DFT results

PBEsol predicts that ThOs2Ge2 (103) [I4/mmm, No. 139] has a WF of 4.46 eV.

r2SCAN gives Mn5SiB2 (102) [I4/mcm, No. 140] a WF of 4.37 eV.

r2SCAN gives the (101) surface of Co2B [I4/mcm] a WF of 4.41 eV.

r2SCAN gives Y3PtGe2 (201) [Pnma, No. 62] a WF of 3.24 eV.